molybdenum mononitride in Pnma, interstitial B, B takes a site of N and pushes that atom out, under 1 bar each of B2H6 and H2, if no compound forms / RPBE on rescaled r2SCAN geometries (remark: not checked against measurements; the defect's cell may have distorted, which slightly raises its energy) / log₁₀ solubility of B (B/host atomic ratio) at 100 °C -36.8 / log₁₀ solubility of B (B/host atomic ratio) at 400 °C -18.1 / log₁₀ solubility of B (B/host atomic ratio) at 800 °C -9.4